When Ag2InCl3 (space group Immm) is calculated with rMS-RPBEl (remark: doubtful: it relaxed to a cell whose proportions differ from the given one's by over 8%), the atomic volume is 28.0 Å³ per atom. When TaNb2Si3C6 (space group P3m1) is calculated with vdW-DF2 (remark: doubtful: it includes the strain energy of another functional's geometry), the ΔHf is -0.04 eV/atom.